An F atom (bonded to Si of the surface; F-surface Si 1.65 Å) of reacted XeF2 (split into Xe (with no bond to the surface) and 2 × F (on Si)) on non-crystalline Si3N4 functionalized with NH2 at 4.3 groups/nm² and NH at 4.3 groups/nm² (adsorbed at a surface density of 0.86 × 10¹⁴ per cm²) was studied in HSE06 ΔSCF on r²SCAN+rVV10 geometries (remark: its lab check passed, but had no case like this; one small patch, and a learned potential made the glass; the surface is metastable, as it has a lower form; other products may be lower), where its binding energy E_b of the fluorine 1s level with respect to the vacuum level of the surface without adsorbates (calibrated to one measured line) equals 689.04 eV.
Within HSE06, F interstitial in a TiN(001)/amorphous HfO2/TiN(001) stack (interface 1, 1.7 Å from the electrode's surface plane, 8.6×10¹³ /cm²) (remark: one site in one model; includes a wider rearrangement of the stack; only its sign was checked against measurements) is found to have an electron Schottky barrier shift (positive if the effective work function rises) of 0.25 eV.